Simulation summary

H2O2 on 1 ML Cl-capped Si(111) (one Cl atop each top Si), molecular adsorption, coverage 0.87 nm⁻²
functional: r2SCAN+rVV10
remark: at best metastable, as a reacted form is lower in r2SCAN+rVV10
net charge of the adsorbed species by Bader partitioning: -0.02 e
adsorption-induced change in vacuum level, ΔE_vac: 0.19 eV

amorphous In-Ga oxide (In:Ga = 2:1), H atom (neighbours In at 1.89 Å (which has 5 O), In at 2.29 Å (5 O); nearest O at 2.45 and 2.60 Å) at interstitial H (charge -1; as H on metal; nearest metals In at 1.9 Å, In at 2.3 Å, Ga at 3.0 Å, Ga at 3.1 Å and In at 3.2 Å)
functional: HSE06 on r2SCAN geometries
remark: such values missed their lab check, which had only other elements; a learned potential made the glass; usually not the lowest form at this charge
²H C_Q: 0.046 MHz
ηQ: 0.11

hexagonal lanthanum sesquioxide, pair made of an Al dopant on a La site and an O vacancy defect (Al_{La}–v_{O}), +1 charge state, O site with coordination number 6, point group C1, pseudo-Cs
functional: HSE06 at r2SCAN's lattice
average distance between the defect Al atom and 4 neighboring O atoms: 1.802 angstrom

a Si vacancy near the interface of Si2N2O on Si(001), 9.0 Å into the Si from interface 2, at a site bonded to 4 Si, Fermi level at the VBM of Si, against Si
functional: hybrid DFT (HSE06)
remark: one site in one model; a nearby site is lower; a lower state of another sort isn't counted; not checked against measurements
formation energy, charge state +1: 3.99 eV

amorphous In-Zn mixed oxide with a molar In-to-Zn ratio of 1:1, O atom (bonded to 1 In and 2 Zn; 1.66 Å from the defect) at interstitial H (charge -1; as a hydroxyl; nearest metals Zn at 2.3 Å, In at 2.5 Å, Zn at 2.5 Å, Zn at 2.7 Å and In at 3.0 Å)
functional: DFT (r2SCAN)
remark: not checked against measurements; a learned potential made the glass; it may ionize in a larger cell; metals trap two of the electrons, and in HSE06 such forms are almost never as stable as charge +1; includes a lasting rearrangement of the glass; without the cell's charged background, about 0.2 eV higher per unit of positive charge; with the core hole its sign may differ
initial-state contribution to the O 1s binding energy shift from the average over O atoms in the defect-free film: -0.32 eV
O 1s binding energy shift in the initial-state approximation, relative to the same atom without the defect: 0.18 eV

AlHCl2 adsorbed on Al-terminated Ni2Al3(10-11)
functional: detailed balance with unit sticking on rev-vdW-DF2
remark: this method missed its lab check on binding energies
common logarithm of the desorption rate coefficient k_des in s⁻¹ at 200 °C: -7.8
common logarithm of the desorption rate coefficient k_des in s⁻¹ at 300 °C: -3.5
common logarithm of the desorption rate coefficient k_des in s⁻¹ at 400 °C: -0.6

monoclinic gallium sesquioxide, pair made of a Be dopant on a Ga site and a Ti dopant on a Ga site (Be_{Ga}–Ti_{Ga}), charge +1, spin 1/2, on the Ga site with 4 O at a mean 1.84 Å and the Ga site with 6 O at a mean 2.00 Å, about Cs symmetry, nucleus: O with 1 Be at 1.92 Å and 2 Ga at 2.10 Å, with the most spin
functional: r2SCAN on HSE06 geometries
¹⁷O quadrupole coupling constant: -12.7 MHz
Voronoi spin population of the atom: 0.839 electrons

AlCl3 adsorbed on Al-terminated θ-CuAl2(001) precovered with 3.8 (Cp) per nm², simulation cell of 1.83 nm² in the surface plane
functional: rev-vdW-DF2
remark: the surface itself rearranges; the search may have missed a lower arrangement of the layer
net charge of the adsorbed species by Bader analysis: -0.07 e
change in work function due to adsorption: 0.83 eV
highest adsorbate normal-mode frequency (harmonic approximation): 524 cm^-1

bare rutile SnO2(110), surface O atom (bonded to H and 2 Sn; level with the adsorbate-free surface's top heavy atom) beside reacted HCOOH (split into CHO2 (on Sn) and H (on O)), coverage 0.78 per nm²
functional: HSE06 ΔSCF on r2SCAN+rVV10 geometries
remark: its lab check passed, but had no case like this; other products may be lower
O 1s binding energy (referenced to the vacuum level of the adsorbate-free surface, calibrated to one measured line): 538.78 eV
O 1s CLS relative to the substrate component: 1.78 eV

wurtzite gallium mononitride, Na dopant on a Ga site (Na_{Ga}), defect charge +1, spin magnetic moment 3 μB
functional: HSE06 (partly with r2SCAN force constants) + T-matrix
remark: not checked against measurements; the defect's scattering is probably a little low; a charged defect's resonance can depend on the cell's size; leaves out scattering by the defect's spin or reorientation; the change in the bonds probably reaches beyond the atoms calculated; from a small supercell, whose images affect the defect strongly
frequency of the lowest phonon-scattering resonance, sharp or broad, determined from scattering phase shifts: 3.7 THz

cubic gallium monoarsenide, pair made of As on the Ga site and a H interstitial (As_{Ga}–H_{i}), charge 0, spin 1/2, about C3v symmetry, nucleus: Ga with 4 As at 2.45 to 2.46 Å, 6.05 Å from the atom with the most spin, mean of 6 alike
functional: PBEsol on HSE06 geometries
remark: this charge is never the stable one; the isotropic part lacks core polarization
Fermi contact term for ⁶⁹Ga: 46.4 MHz
⁶⁹Ga anisotropic hyperfine parameter b (A∥ = a + 2b): 1.27 MHz

gaseous RuH(CH2CHCHCH2)(OH)(CO)2
functional: ωB97X-D3(BJ)
remark: a species has a lower, rearranged form
electric dipole moment: 3.28 D

fluorinated monoclinic ZrO2(-111), with 18.0 F per nm², reaction Zr* + F* + H2(g) → ZrH* + HF(g) at a top Zr atom (originally bonded to 6 F; already out on the surface, 6.4 Å from its lattice site), in a rebuilt form of the surface, 1.33 nm² cell
functional: ωB97M-V//r2SCAN+rVV10
remark: not checked against measurements; includes a rearrangement of the surface; the surface has many rebuilt forms, and lower ones may exist; the surface is metastable, as it has a lower form
ligand uptake energy (negative = exothermic): 2.04 eV

amorphous InGaZnO4 with an amorphous SiO2 overlayer, Si atom (bonded to 1 F at 1.57 Å and 3 O at 1.60 to 1.61 Å; bonded to the added F; 5.6 Å into the amorphous SiO2 from the other interface) at an O vacancy with added F (charge +1; 5.7 Å into the amorphous SiO2 from the interface) in a stack
functional: PBEsol ΔSCF on HSE06 geometries
remark: atoms' shifts narrowly missed their lab check; one small model of the interface; the frozen core made Si's shifts 12% too large in test molecules
ΔEB(Si 2p) referenced to the average line position inside the a-SiO2 layer without the defect: 0.33 eV
initial-state contribution to the Si 2p core-level shift relative to the mean line position inside defect-free amorphous SiO2: 0.18 eV
final-state contribution to the Si 2p core-level shift relative to the mean line inside defect-free amorphous SiO2: 0.15 eV

layer of (001)-oriented m-HfO2 with an amorphous SiO2 underlayer, O vacancy (charge 0; 0.7 Å into the monoclinic HfO2 from the interface; nearest its centre are Hf at 1.7 Å, Hf at 1.7 Å and O at 2.4 Å) in a stack
functional: PBEsol on HSE06 geometries
remark: atoms' shifts narrowly missed their lab check; one small model of the interface
defect-induced O 1s BE shift in the initial-state approximation (one atom, 2.8 Å from the defect center): 0.15 eV
defect-induced Si 2p BE shift in the initial-state approximation (one atom, 2.9 Å from the defect center): 0.05 eV
defect-induced O 1s BE shift in the initial-state approximation (one atom, 2.9 Å from the defect center): 0.07 eV
defect-induced Si 2p BE shift in the initial-state approximation (one atom, 3.0 Å from the defect center): 0.23 eV
defect-induced O 1s BE shift in the initial-state approximation (one atom, 3.1 Å from the defect center): 0.04 eV
initial-state O 1s core-electron binding energy shift (ΔCEBE) induced by the defect on one atom lying 3.3 Å from its centre, the lower in value of 2 classes at that radius: -0.08 eV

monoclinic hafnium(IV) oxide in P21/c, pair made of a Nb dopant on a Hf site and a Si dopant on a Hf site (Nb_{Hf}–Si_{Hf}), charge -1, spin 1, about C1 symmetry, nucleus: Si with 5 O at 1.69 to 1.86 Å, part of the defect, 3.26 Å from the atom with the most spin
functional: DD-PBE0 on HSE06 geometries
remark: the isotropic part lacks core polarization
²⁹Si Fermi contact term: -46.1 MHz
²⁹Si dipolar hyperfine coupling T (A∥ = a_iso + 2T): -1.13 MHz